Computed values

amorphous InGaZnO4, In atom (with a share of the trapped electrons; neighbours O at 2.06, 2.14 and 2.25 Å; nearest metal Ga at 2.68 Å; 2.27 Å from the defect) at an O vacancy (charge 0; the missing O was bonded to 1 In, 1 Ga and 2 Zn; nearest metals Ga at 1.8 Å, In at 2.3 Å, Zn at 2.5 Å, Zn at 2.5 Å and Zn at 3.2 Å) by LAK ΔSCF on r2SCAN geometries (remark: not checked against measurements; a learned potential made the glass) => ΔE_B(In 3d) with respect to the pristine-film In average 0.07 eV